Computed values

formula & space group & theory & enthalpy of formation [eV/atom] \\
\hline
tetragonal Co$_{13}$Cu$_{5}$O$_{24}$ & I$\bar{4}$m2, #119 & r2SCAN+U & -1.13 \\